DFT results

Crystal	Symmetry	Method	Atomic volume [Å3/atom]
tetragonal La3Ti2AlO9	P4/mmm, no. 123	DFT (PBEsol)	11.5